Calculations on Zr4Pd2N (Fd-3m) with DFT (r2SCAN) yield a L* of 72, an a* (CIELAB colour) of 8, a colour coordinate b* of 3 and a chroma in the CIE L*a*b* colour space of 8.
With r2SCAN+U+rVV10, we obtain for KMgCo$_{2}$Cl$_{8}$ (P-1) a K 3p orbital occupancy per atom of 6.0, a centroid of the occupied K 3p PDOS (E$_{VBM}$ = 0) of -12.09 eV, a Co 3d orbital occupancy per atom of 7.1, a centroid of the occupied Co 3d PDOS (E$_{VBM}$ = 0) of -3.49 eV, a Cl 3p orbital occupancy per atom of 5.6 and a centroid of the occupied Cl 3p PDOS (E$_{VBM}$ = 0) of -1.94 eV.
Calculations on Mo$_{2}$N (R-3m) with DFT (r2SCAN) (remark: metallic, and in good metals electrons carry most of the heat) yield a Wiedemann–Franz estimate of the electron thermal conductivity in PBEsol at room temperature of 25 W/m-K, a B/G of 3.39, a longitudinal acoustic velocity of 6.90 km s⁻¹, a transverse elastic wave velocity v$_{t}$ of 3.17 km s⁻¹, an average sound velocity of 3.58 km s⁻¹, a characteristic Debye temperature Θ of 466 K and a minimal lattice thermal conductivity (k$_{min}$) of 1.4 W/m-K.
Calculations on KRhGeO4 (Imma) with hybrid DFT (HSE06) yield a calculated E$_{g}$ of 3.15 eV.